Within HSE06 hybrid DFT, Bi_Hg in stannite-type Cu2HgSiTe4 (1/5 substitution) (remark: doubtful) is found to have a computed largest spacing between adjacent energy levels near the Fermi level of 0.563 eV.

Within WC, the (101) surface of ScTe4 (P4/mcc) (film 9.7 angstroms in thickness) is found to have an electron affinity of 4.80 eV.

MnFe6Ge (P-6m2) was studied in DFT (PBEsol) (remark: doubtful), where its electronic density of states near the Fermi level (within about 0.4 eV) equals 1.090 states/eV per atom, its spin polarization near the Fermi level equals -5.89 % and its maximum site-projected spin moment equals 2.316 μ_B.

Within HSE06 hybrid DFT, Cd_Al (next to 8 Al, 2 Sc and 2 Ti) in ScTiAl6 (P4/mmm) (1/24 substitution) is found to have a substitution energy of 0.49 eV.